DFT results

Task: estimate the DFT-r2SCAN result for an O atom (bonded to 2 In and 2 Ga; 3.42 Å from the defect) at an O vacancy (charge +2; the missing O was bonded to 1 In, 1 Ga and 2 Zn; nearest metals In at 2.4 Å, Zn at 2.4 Å, Ga at 2.6 Å, Zn at 3.0 Å and Zn at 3.2 Å) in non-crystalline InGaZnO4 formed by cooling at 270 kelvin per picosecond (remark: not checked against measurements; a learned potential made the glass; without the cell's charged background, about 0.2 eV higher per unit of positive charge; with the core hole its sign may differ).
Answer: initial-state O 1s binding-energy shift (relative to its element's mean in the defect-free film) -0.18 eV and initial-state O 1s binding-energy shift (relative to the same atom without the defect) -0.11 eV